Calculations on CsCl-type CsI with LDA yield a zone-center transverse-optic mode frequency ω_TO of 68.3 cm⁻¹. In the lab, CsI (Pm-3m) shows a zone-centre TO phonon of 62 cm⁻¹ (infrared reflectivity oscillator fit).